Computed values

Formula & Symmetry & System & Functional & N(E) within ~0.2 eV of E$_{F}$ [states/eV per atom] & Strain energy [meV atom⁻¹] & Shear component of the stress tensor [GPa] \\
\hline
InGaAl2Sb4 & P222 & +1.12% shear strain between [010] and [100] & PBEsol & 0.384 & 0.298 & 0.326 \\